We ran SevenNet-0 (machine-learned potential) on Ge₄N₄OS (No. 8) (+1% [010] uniaxial strain) and found that its mean atomic volume is 15.1 A^3/atom.
When GeMn₃Si₂V₃ (No. 46) is calculated with DFT (PBE), the enthalpy of formation is -0.37 eV atom⁻¹.
When GeO₄Si (No. 65) (+1.5% [001] uniaxial strain) is calculated with DFT (PBE), the computed band gap is 2.54 eV.
We ran PBEsol+D3(BJ) on Na5Sb5P6H2 (Cm) (remark: doubtful: it includes the strain energy of another functional's geometry) and found that its enthalpy of formation is -0.03 eV atom⁻¹.
We ran DFT (PBEsol) on EuGeN₂ (No. 156) and found that its mean atomic volume is 15.4 A^3/atom.
We ran DFT (r2SCAN) on AlAs₃Ga₃Sb (No. 156) (+2.4% isotropic strain within the (10-10) plane) (remark: doubtful: the gap is so narrow that the bands may be crossed or inverted) and found that its computed direct band gap is 0.183 eV.
When Be₃CuO₄ (No. 38) is calculated with DFT (PBE), the mean atomic volume is 8.5 A^3/atom.
We ran HSE06@PBE on BiSe₂Tl (No. 166) and found that its computed band gap is 0.52 eV.